Computed values

According to r²SCAN, an Al2Ta3C2(0001) slab (#166) (remark: on (0001), nearest to Al) has a barrier to splitting adsorbed H2O in r2SCAN of 0.33 eV and a transition-state energy for splitting H2O in r2SCAN of -0.56 eV.
At the r²SCAN level, a Ni3CoSi4(0 1 1) slab (#6) (remark: on the first side of (011), O next to Si, H to Co) shows a barrier to splitting adsorbed H2O in r2SCAN of 0.37 eV and a transition-state energy for splitting H2O in r2SCAN of -0.25 eV.